| Compound | Symmetry | Case | Functional | Remark | Result |
|---|---|---|---|---|---|
| reaction Ru(CH2CHCHCH2)(PhEt)* → Ru(cyclo[C(CHCH3)CHCHCHCHCH])(CH2CHCHCH2)* + H* on Ru(0001) precovered with 7.5 H per nm² | - | 1.59 nm² cell, PhEt: ethylbenzene | harmonic transition-state theory on r²SCAN+rVV10//rev-vdW-DF2 | the same calculation in rev-vdW-DF2 missed its lab check on clean surfaces' barriers; a bond is so stretched that an adsorbate may be little more than its pieces; may be too fast, as any rise to the separated fragments isn't counted | lg(k_fwd/s⁻¹) at 200 °C 8.7; lg(k_fwd/s⁻¹) at 300 °C 9.3; lg(k_fwd/s⁻¹) at 400 °C 9.7 |
| zinc-blende GaP | F-43m | Ga on P's site, net spin 1 μB at charge -1 and 0 μB at charge -2 | r²SCAN | this method missed its lab check | (2-/1-) charge transition level above the VBM 0.96 eV; (2-/1-) charge transition level below the CBM 0.89 eV |
| surface step Co(CH2CHCH2)(CO)3(ads) → Co(CO)3(ads) + CH2CHCH2(ads) on Co/Si-terminated CoSi(100) with a preadsorbed H coverage of 15.4 nm⁻² | - | 1.56 nm² cell | harmonic transition-state theory on RPBE//rev-vdW-DF2 | DFT didn't follow the whole path; may be too fast, as any rise to the separated fragments isn't counted | log10(s_r) at 300 °C, with s_r the reactive sticking coefficient without blocking by the layer -21.9 |
| SiO2(101) surface (α-cristobalite) bearing 4.9 OH/nm² as single silanols | - | reaction O-SiMe(OMe)2* + O3 → O-Si(OMe)2(OOOMe)* (oxidant's insertion; following O-H* + SiMe(OMe)3 → O-SiMe(OMe)2* + MeOH; the grafted Si is bonded to one O of the surface), 1.63 nm² cell | r²SCAN+rVV10 | not checked against measurements; other bonds change too | reaction energy ΔE, separated reactants → product -2.85 eV |
| amorphous In-Ga-Zn oxide (In:Ga:Zn = 5:1:6) | - | Zn atom (bonded to 4 O; 3.75 Å from the defect) at an O vacancy with one H 2.7 Å away (charge -1; as H on metal; the missing O was bonded to 1 In, 1 Ga and 1 Zn; the metals nearest to the vacant site are Ga at 1.6 Å, Zn at 1.7 Å, In at 2.3 Å, Zn at 3.2 Å and Zn at 3.7 Å) | LAK on r²SCAN geometries | such values missed their lab check; a learned potential made the glass; it may ionize in a larger cell; metals trap two of the electrons, and in HSE06 such forms are almost never as stable as charge +1 | ⁶⁷Zn quadrupole coupling constant (C_Q) 16.0 MHz |
| parallel bilayer WSi2N4, AbBcBbA BcCaCcB → AbBcBbA CaAbAaC sliding | - | sites lettered from the bottom, anions in capitals | rev-vdW-DF2 | not checked against measurements; this method probably binds layers somewhat too strongly | interlayer BE 23.34 meV/Å²; barrier height along the sliding path 11.60 meV per unit cell; area-normalised energy barrier to interlayer sliding 1.583 meV/Å² |
| anatase TiO2 with 1 La for Ti and 1 Sb for Ti in 16 formula units | - | lowest arrangement found, stress-free, space group Pm, the ideal anatase cell's axes a ≤ b | LDA | not checked against measurements; functionals give different space groups; includes local shifts around the defects | mean Ti polar displacement along the a axis 0.022 Å; b component of the average Ti polar displacement 0.000 Å; average c-axis polar displacement of titanium atoms 0.038 Å |
| zinc-blende GaAs | F-43m | Ga on As's site next to S on As's site, charge 0, spin 1/2, about C1 symmetry, nucleus: Ga with 1 Ga at 2.38 Å, 2 As at 2.47 to 2.49 Å and 1 S at 2.52 Å, 2.38 Å from the atom with the most spin | r²SCAN on HSE06 geometries | sensitive to the k-mesh; the isotropic part lacks core polarization; in a test radical the isotropic part was over 25% off the all-electron value | isotropic hyperfine parameter a(⁶⁹Ga) -33.6 MHz; ⁶⁹Ga anisotropic hyperfine parameter b (A∥ = a + 2b) 5.76 MHz |